DFT results

Calculations on CrDy6Si2S14 [P1, #1] with r2SCAN meta-GGA yield an effective mass of electrons of 2.60 mₑ.
With r2SCAN meta-GGA, we obtain for K3TaO4 [I-42m] an effective mass of electrons of 0.60 mₑ.
With r2SCAN meta-GGA, we obtain for rubidium lithium technetium oxide (Rb3LiTc2O8) [P-3m1, #164] an effective mass of electrons of 24.00 mₑ.
Calculations on Am2Ra3O5Te [Pmmm, #47] with r2SCAN meta-GGA yield an effective mass of electrons of 4.80 mₑ.
With r2SCAN+rVV10, we obtain for Rb3Au3Bi2 [R-3m] an effective mass of electrons of 0.28 mₑ.
With r2SCAN+rVV10, we obtain for Sr2Sn(Se4)(OH)6·6H2O [P-1] an effective mass of electrons of 0.50 mₑ.
Calculations on KRaY(BO3)2 [R3m] with r2SCAN meta-GGA yield an effective mass of electrons of 0.47 mₑ.
Calculations on calcium lanthanum cobalt oxide (CaLa2CoO6) [P-1, #2] with r2SCAN+U yield an effective mass of electrons of 12.00 mₑ.
With r2SCAN+rVV10, we obtain for HgBF4 [C2/m, #12] an effective mass of electrons of 0.96 mₑ.
Calculations on Rb3KBi2O5 [Cm] with r2SCAN meta-GGA yield an effective mass of electrons of 1.40 mₑ.
With r2SCAN meta-GGA, we obtain for BaYScO4 [Pnma] an effective mass of electrons of 1.40 mₑ.
With r2SCAN+U, we obtain for CrSe3O8H [P21/c, #14] an effective mass of electrons of 5.00 mₑ.
With r2SCAN+rVV10, we obtain for cesium barium neptunium selenide (Cs3Ba2NpSe6) [C2/m, #12] an effective mass of electrons of 4.30 mₑ.
With r2SCAN meta-GGA, we obtain for TaSbO4 [Pnna, #52] an effective mass of electrons of 1.50 mₑ.
Calculations on Ag2MnAuCl8 [P-1] with r2SCAN+U yield an effective mass of electrons of 0.71 mₑ.
With r2SCAN+rVV10, we obtain for sodium lanthanum praseodymium telluride (Na3La2PrTe6) [C2/m, #12] an effective mass of electrons of 0.49 mₑ.
Calculations on Ag2Cu2TeO6 [C2/m] with r2SCAN meta-GGA yield an effective mass of electrons of 8.40 mₑ.
Calculations on MnSb4SeS6 [C2/m] with r2SCAN+rVV10 yield an effective mass of electrons of 0.22 mₑ.
Calculations on thallium bismuth fluoride (Tl5BiF8) [R-3m, #166] with r2SCAN meta-GGA yield an effective mass of electrons of 1.20 mₑ.
With r2SCAN meta-GGA, we obtain for Pb3I2O6Cl4 [C2/c, #15] an effective mass of electrons of 1.80 mₑ.
With r2SCAN+U, we obtain for MgMnTiP3O12 [Cc, #9] an effective mass of electrons of 2.30 mₑ.
With r2SCAN+rVV10, we obtain for chromium uranium sulfide (CrUS4) [P2/m, #10] an effective mass of electrons of 6.30 mₑ.
With r2SCAN meta-GGA, we obtain for CsGaBP2O9H [P21/c, #14] an effective mass of electrons of 0.55 mₑ.
Calculations on radium strontium chloride (RaSr3Cl8) [I4/mmm, #139] with r2SCAN+rVV10 yield an effective mass of electrons of 0.48 mₑ.
Calculations on BiAlP2O8 [C2/m, #12] with r2SCAN meta-GGA yield an effective mass of electrons of 1.60 mₑ.
With r2SCAN+rVV10, we obtain for C14H21NO2S [P1, #1] an effective mass of electrons of 5.40 mₑ.
With r2SCAN+rVV10, we obtain for K3ScS3 [C2/m] an effective mass of electrons of 2.30 mₑ.
Calculations on aluminum vanadium chloride (AlVCl6) [C2/c, #15] with r2SCAN+U+rVV10 yield an effective mass of electrons of 17.00 mₑ.
Calculations on AgGaSiO4 [I-4] with r2SCAN meta-GGA yield an effective mass of electrons of 0.41 mₑ.
Calculations on Gd3BiO4Br4 [Amm2] with r2SCAN+rVV10 yield an effective mass of electrons of 11.00 mₑ.
Calculations on strontium erbium fluoride (SrErF5) [C2/c, #15] with r2SCAN meta-GGA yield an effective mass of electrons of 0.73 mₑ.
With r2SCAN meta-GGA, we obtain for TlIrIO6 [P312] an effective mass of electrons of 5.80 mₑ.